WHfN [P3m1, no. 156], (11-20) face, film thickness 6.2 Å by MS1 (remark: doubtful: it includes the strain energy of another functional's geometry) => surface energy 2.4 J m-2
NiHfSc, (001)-oriented film, around 8 Å in thickness, indices relative to the ordered structure's axes, outermost Sc exchanged for Ti by r²SCAN (remark: doubtful) => work function 3.6 eV
Zn11NiHf [P-1, no. 2] by PBEsol+U => D(E) averaged from about 0.4 eV below to about 0.4 eV above EF 0.314 states/eV per atom
AlGa6La [P4/mmm, no. 123], Tl-for-Al substitution, substitution level 1/4 by r²SCAN => cell length a 4.708 angstrom, lattice constant c 7.360 angstrom, mean dopant-site bond length (CN = 8) 2.805 angstrom, ΔV/V (per-atom volumes) 2.161 %
Y4Mg5Ca [P4/mmm, no. 123] by r²SCAN => V/N 28 Å^3/atom
Ge4Si3 [Cm, no. 8] by r2SCAN+rVV10 => calculated largest gap near EF 0.675 eV, calculated HOMO-LUMO energy gap ΔEHL 0.675 eV
Ti4SbN2S [P-6m2, no. 187] by PET-MAD-S 1.6 (machine-learned potential) => V/N 13 Å^3/atom
AuAg4Sn, (010) film, about 9 Å thick (on the ordered crystal's own axes) by HSEsol => work function 4.4 eV